formula & symmetry & system & functional & remark & ΔE$_{sub}$ [eV] \\
\hline
ordered GaP$_{0.875}$As$_{0.125}$ & No. 156 & Zn$_{Ga}$ center (site 6 of 8), substituted fraction x = 1/24 & r2SCAN-L & doubtful: it includes the strain energy of another functional's geometry & 0.77 \\
Al$_{2}$As$_{2}$InSb & No. 156 & Sn$_{As}$ center (site 3 of 4), substituted fraction x = 1/12 & PET-OMat-S+D3(BJ) (machine-learned potential) & - & 1.64 \\
C$_{6}$NbTi$_{5}$ & No. 164 & W$_{Ti}$ center (site 1 of 3), substituted fraction x = 1/20 & vdW-DF & doubtful: it includes the strain energy of another functional's geometry & 1.24 \\
AsLa$_{2}$Pt$_{3}$ & No. 69 & Zn$_{As}$ center, substituted fraction x = 1/6 & r2SCAN+D3(BJ)-ATM & - & 1.66 \\
CdPb$_{2}$SnTe$_{4}$ & No. 99 & Cl$_{Te}$ center (next to 1 Cd, 1 Pb and 4 Sn), substituted fraction x = 1/16 & DFT-PBEsol & - & -0.52 \\
ordered W$_{0.25}$Mo$_{0.75}$S$_{0.25}$Se$_{1.75}$ & No. 156 & Bi$_{Mo}$ center (site 1 of 3), substituted fraction x = 1/12 & rVV10 & - & 5.18 \\
NbPd$_{2}$ & No. 71 & Bi$_{Nb}$ center, substituted fraction x = 1/9 & r2SCAN+SOC & doubtful: it includes the strain energy of another functional's geometry & 1.84 \\
FeIrTi$_{2}$ & No. 225 & Ru$_{Fe}$ center, substituted fraction x = 1/8 & DFT-PBEsol & - & -0.52 \\
TiZr2TaSe8 & C2/m & Te substituting for Se (site 1 of 4), 1 in 16 & HSE06+D3(BJ) & - & 0.63 \\
Ga2Al2As3Sb & Cmm2 & Ge substituting for As (site 1 of 2), 1 in 12 & WC & doubtful: it includes the strain energy of another functional's geometry & 1.23 \\
Ag$_{3}$F$_{7}$Ti & No. 160 & Bi$_{Ti}$ center, substituted fraction x = 1/4 & DFT-PBEsol & - & 6.27 \\
In$_{3}$S$_{6}$Sb & No. 11 & Pb$_{Sb}$ center, substituted fraction x = 1/4 & optB88-vdW & doubtful: it includes the strain energy of another functional's geometry & 0.16 \\
ordered HfPtS$_{1.5}$Se$_{2.5}$ & No. 156 & Ta$_{Hf}$ center (site 2 of 2), substituted fraction x = 1/8 & rVV10 & - & 1.98 \\
AlRh$_{5}$ & No. 65 & Pb$_{Al}$ center, substituted fraction x = 1/6 & r2SCAN+rVV10+SOC & doubtful: it includes the strain energy of another functional's geometry & 2.38 \\
Y8GeTe3Se3 & R-3m & I substituting for Te, 1 in 6 & optPBE-vdW & doubtful: it includes the strain energy of another functional's geometry & 0.86 \\
IrSr$_{2}$Zn & No. 160 & Zr$_{Sr}$ center (site 1 of 2), substituted fraction x = 1/14 & GAM & doubtful: it includes the strain energy of another functional's geometry & 0.67 \\